{"compound": "Al(CH3)2 adsorbed on Al/Rh-terminated RhAl(110) precovered with 15.8 Rh per nm²", "system": "1.01 nm² cell", "method": "rev-vdW-DF2", "remark": "an adsorbed state may be short-lived", "minimum bond length from adsorbed-species aluminum to surface rhodium [angstrom]": 2.45, "minimum bond length from adsorbed-species carbon to surface rhodium [angstrom]": 2.17, "longest Al-C bond length in the adsorbate [angstrom]": 2.28, "longest C-H bond length in the adsorbate [angstrom]": 1.11}